Formula; Space group; System; Method; Remark; E_sol (no ZPE) [eV]; ZPE-corrected solution energy (ZPE from r2SCAN) [eV]
niobium nitride NbN; P-6m2; V_N–C complex, 6 Nb and 2 N around C, counting N vacancy formation relative to pure N, C supplied by CH4 with loss of H2; PBEsol on rescaled r2SCAN geometries; not checked against measurements; 3.12; 2.59